Simulation summary

r2SCAN gives CoSbSe (Pmn21) an ε″ (interband, 3 eV) of 19 and an ε″ (interband, 5 eV) of 11. r2SCAN predicts that tetragonal Hf2Si2Zr (#127) has an ε″ (interband, 3 eV) of 13 and an ε″ (interband, 5 eV) of 12.